{"compound": "IrN3F2", "space_group": "Fdd2", "method": "HSE06", "calculated band gap [eV]": 2.67}